When the reaction of adsorbed MoI with adsorbed H to give adsorbed Mo and adsorbed HI on the Si-terminated (112) surface of tetragonal MoSi2 is calculated with rev-vdW-DF2, the Mo-I separation at the saddle point for the dissociating bond is 4.75 angstrom, the length of the forming I-H bond in the transition state is 1.82 angstrom, the ν‡ (magnitude of the imaginary frequency, fixed slab) is 47 cm⁻¹, the net Bader charge on the adsorbate in the activated complex is -0.20 e and the zero-point vibrational energy correction to the forward reaction barrier is -0.10 eV.
We ran rev-vdW-DF2 on Mo–I bond scission in MoI* to give Mo* and I* on O-modified Mo(110) (8.0 O adatoms per nm²) (surface cell area 1.12 nm²) (remark: the barrier may be too high, as the path starts above the reactants' lowest state; the layer rearranges into a higher form than its reference, and a lower one may exist) and found that its Mo-I separation at the saddle point for the dissociating bond is 3.91 angstrom, its ν‡ (magnitude of the imaginary frequency, fixed slab) is 33 cm⁻¹, its net Bader charge on the adsorbate in the activated complex is -0.30 e and its zero-point vibrational energy correction to the forward reaction barrier is -0.01 eV.